First-principles data

With DFT (r2SCAN), we obtain for oxygen vacancy with incorporated nitrogen near the interface between amorphous HfO2 and the amorphous InGa3Zn2O8 beneath it (0.7 Å into the amorphous InGa3Zn2O8 from interface 1) (remark: one site in one model; shallow levels aren't counted; includes a wider rearrangement of the stack) a preferred charge state for a Fermi level at the valence band top of amorphous InGa3Zn2O8 of 4 e and a stable defect charge for the Fermi level at the bottom of the conduction band of amorphous InGa3Zn2O8 of 2 e.
Calculations on vacant O site near the boundary between non-crystalline Al2O3 and non-crystalline InGa3Zn2O8 (5.0 Å into the amorphous InGa3Zn2O8 from interface 2, at a site bonded to 2 Ga + 2 Zn) with HISS (remark: one site in one model; shallow levels aren't counted; a lower structure may be missing) yield a preferred charge state for a Fermi level at the valence band top of amorphous InGa3Zn2O8 of 2 e and a stable defect charge for the Fermi level at the bottom of the conduction band of amorphous InGa3Zn2O8 of 0.00 e.